Computed values

We ran RPBE on diffusion of the pair of substitutional Cl and a vacancy on Si sites along the (110) twin boundary in MnP-type NiSi (remark: not checked against measurements) and found that its energy of the defect at the boundary minus that of the same defect in bulk NiSi is -1.14 eV.